DFT results

Au16Al7Ge (P4/mmm), far pair
functional: PBEsol
density of states N(E) averaged over approximately EF ± 0.4 eV: 0.256 states/eV per atom
pair binding energy (negative = bound): 0.048 eV

In7As5Sb2 (C2/m), S_Sb, 1 in 4
functional: r²SCAN-L
density of states N(E) averaged over approximately EF ± 0.4 eV: 0.446 states/eV per atom